First-principles data

| Compound | Space group | System | Functional | Remark | Result |
|---|---|---|---|---|---|
| CuBiO2 | P4mm, #99 | - | PBE+D3(BJ) | - | ρ 8.944 g cm⁻³; average distance from each atom to its closest neighbor 2.120 Å; a 4.050 Å; unit-cell edge length c 3.447 Å; average Cu-site bond length (4 nearest neighbors) 2.052 Å |
| MgMnO2 | R-3m, #166 | - | DFT (PBEsol) | not the ground state | enthalpy of formation -2.00 eV atom⁻¹ |
| KGaF4 | I-4m2 | - | PET-MAD-S 1.6 (machine-learned potential) | - | single-crystal elastic constant C44 15.93 GPa; Poisson's ratio (Hill) 0.271; polycrystalline longitudinal sound velocity 3.856 km s⁻¹; polycrystalline shear wave velocity 2.160 km s⁻¹; elastic Debye temperature θ_D 285.8 K |
| Cd2VAsO7 | C2/m, #12 | [100]–[010] shear strain: +5.4% | DFT (LDA) | doubtful: the k-points may have missed a band edge, or a crossing of bands | reciprocal of the direction-averaged inverse hole effective mass 1.993 m₀ |
| bcc Pd | - | - | DFT (PBE) | - | mean density of states in a window of roughly ±0.2 eV centred on E_F 1.336 states/eV per atom; Fermi-surface average of v_F 4.573 10⁵ m/s; total energy with respect to the face-centered cubic phase 39.03 meV per atom |
| Sn3Si7 | R3m, #160 | +3% axial strain along [11-20] at fixed cross-section | DFT (PBEsol) | - | mean density of states in a window of roughly ±0.2 eV centred on E_F 0.054 states/eV per atom; elastic strain energy 8.052 meV per atom; uniaxial tensile stress (negative in compression) 3.572 GPa |
| EuOs4Sb12 | Im-3 | - | PBE+U | - | volume per atom 24.7 Å3/atom |
| BaYAs | I4/mmm, #139 | ε_biax = -2% in the (110) plane | PET-OMAD-S (machine-learned potential) | - | elastic strain energy 10.47 meV per atom; mean in-plane normal stress in the tension-positive convention -3.122 GPa |